Task: estimate the r2SCAN+rVV10 result for R-3m SnSb2Te4(0001) on Fm-3m GeTe(111).
Answer: work of interfacial separation 0.494 J/m², shortest nearest-neighbor distance across the interface 3.14 Å and interface dipole Δ -0.135 eV

Task: estimate the r2SCAN+rVV10 result for rhombohedral Zr3O (0001) on a hexagonal molybdenum phosphide (0001) substrate.
Answer: work of interfacial separation 5.94 J/m², shortest nearest-neighbor distance across the interface 2.64 Å and work function of Zr3O minus that of MoP -1.37 eV

Task: estimate the r2SCAN+rVV10 result for tetragonal neodymium oxychloride (001) on a hexagonal molybdenum diselenide (0001) substrate, coincidence cell 2.
Answer: work of interfacial separation 0.251 J/m², shortest nearest-neighbor distance across the interface 3.51 Å and interface dipole Δ 0.0766 eV

Q: What does r2SCAN+rVV10 give for cubic platinum (111) on a hexagonal boron nitride (0001) substrate (remark: this method failed a lab check: work of separation)?
A: The work of interfacial separation is 0.588 J/m².

Q: What does r2SCAN+rVV10 give for Fd-3m LuRh2(110) on P6/mmm TaB2(10-11)?
A: The work of interfacial separation is 3.69 J/m², the shortest nearest-neighbor distance across the interface is 2.07 Å and the work function of LuRh2 minus that of TaB2 is -0.155 eV.

Q: What does r2SCAN+rVV10 give for cubic barium oxide (100) on a cubic indium antimonide (110) substrate?
A: The work of interfacial separation is 0.510 J/m², the shortest nearest-neighbor distance across the interface is 2.13 Å and the interface dipole Δ is -2.38 eV.

Task: estimate the r2SCAN+rVV10 result for Pm-3m LuMg(110) on R-3 La4Ti3O12(10-14) (remark: this method failed a lab check: work of separation).
Answer: work of interfacial separation 1.86 J/m²

Q: What does r2SCAN+rVV10 give for cubic cesium fluoride (100) on a tetragonal Ba2ZrO4 (001) substrate?
A: The work of interfacial separation is 0.800 J/m², the shortest nearest-neighbor distance across the interface is 2.72 Å and the interface dipole Δ is -0.749 eV.

Task: estimate the r2SCAN+rVV10 result for tetragonal indium (001) on a cubic YNi2 (100) substrate, coincidence cell 4.
Answer: work of interfacial separation 2.57 J/m², shortest nearest-neighbor distance across the interface 2.54 Å and work function of In minus that of YNi2 0.0694 eV

Task: estimate the r2SCAN+rVV10 result for cubic aluminum (111) on a tetragonal protactinium (110) substrate.
Answer: work of interfacial separation 2.75 J/m², shortest nearest-neighbor distance across the interface 2.87 Å and work function of Al minus that of Pa 0.460 eV

Q: What does r2SCAN+rVV10 give for cubic sodium (100) on a tetragonal MnPd (001) substrate?
A: The work of interfacial separation is 1.42 J/m², the shortest nearest-neighbor distance across the interface is 2.88 Å and the work function of Na minus that of MnPd is -2.01 eV.

Q: What does r2SCAN+rVV10 give for orthorhombic platinum monogermanide (011) on an orthorhombic germanium selenide (100) substrate (remark: this method failed a lab check: work of separation)?
A: The work of interfacial separation is 0.663 J/m².

Q: What does r2SCAN+rVV10 give for tetragonal platinum manganese (110) on a monoclinic Zn3Mo2O9 (001) substrate (remark: this method failed a lab check: work of separation)?
A: The work of interfacial separation is 1.47 J/m².

Task: estimate the r2SCAN+rVV10 result for cubic sodium selenide (111) on a cubic indium arsenide (110) substrate.
Answer: work of interfacial separation 0.332 J/m², shortest nearest-neighbor distance across the interface 2.75 Å and interface dipole Δ -1.63 eV

Q: What does r2SCAN+rVV10 give for rhombohedral bismuth telluride (0001) on a tetragonal iron trigallide (111) substrate?
A: The work of interfacial separation is 0.794 J/m², the shortest nearest-neighbor distance across the interface is 2.59 Å and the interface dipole Δ is 0.767 eV.

Q: What does r2SCAN+rVV10 give for P-3m1 La2O2S(0001) on P63/mmc MoTe2(0001)?
A: The work of interfacial separation is 0.363 J/m², the shortest nearest-neighbor distance across the interface is 3.19 Å and the interface dipole Δ is -0.140 eV.

Q: What does r2SCAN+rVV10 give for a bilayer of Ta2S (remark: this method failed a lab check: work of separation)?
A: The interlayer separation energy is 0.698 J/m².

Task: estimate the r2SCAN+rVV10 result for tetragonal NbPd3 (001) on a cubic copper niobium selenide (110) substrate, coincidence cell 2 (remark: this method failed a lab check: work of separation).
Answer: work of interfacial separation 2.15 J/m²

Q: What does r2SCAN+rVV10 give for monoclinic BaO2H2 (10-1) on a trigonal calcium iodide (0001) substrate?
A: The work of interfacial separation is 0.274 J/m², the shortest nearest-neighbor distance across the interface is 2.23 Å and the interface dipole Δ is -1.37 eV.

Task: estimate the r2SCAN+rVV10 result for orthorhombic Cu2SnTe3 (010) on a rhombohedral germanium telluride (11-20) substrate (remark: this method failed a lab check: work of separation).
Answer: work of interfacial separation 0.673 J/m²

Task: estimate the r2SCAN+rVV10 result for Pnma BaCO3(101) on Pm-3m SrTiO3(100).
Answer: work of interfacial separation 0.951 J/m², shortest nearest-neighbor distance across the interface 2.10 Å and interface dipole Δ -1.31 eV

Q: What does r2SCAN+rVV10 give for trigonal lanthanum oxide (0001) on an orthorhombic calcium orthostannate (010) substrate?
A: The work of interfacial separation is 1.56 J/m², the shortest nearest-neighbor distance across the interface is 2.05 Å and the interface dipole Δ is -1.00 eV.

Task: estimate the r2SCAN+rVV10 result for trigonal CaMg2As2 (0001) on a cubic silicon (110) substrate, coincidence cell 3.
Answer: work of interfacial separation 1.03 J/m², shortest nearest-neighbor distance across the interface 2.52 Å and interface dipole Δ -1.92 eV

Task: estimate the r2SCAN+rVV10 result for trigonal ditantalum nitride (0001) on a cubic ZrMo2 (111) substrate.
Answer: work of interfacial separation 6.63 J/m², shortest nearest-neighbor distance across the interface 2.72 Å and work function of Ta2N minus that of ZrMo2 0.154 eV